DFT results

calcium- and silicon-codoped wurtzite Al0.67Sc0.33N, with 2.08% and 2.08% of cation sites occupied, respectively, cell relaxed to zero stress, single Al30Sc16SiCaN48 SQS, all units switched together via the layered hexagonal phase by DFT-PBEsol (remark: the same calculation in r2SCAN+rVV10 missed its lab check; real films switch at far lower fields) => intrinsic switching field from the maximum slope of the energy path, forward 9.6 MV/cm, intrinsic switching field from the maximum slope of the energy path, backward 9.5 MV/cm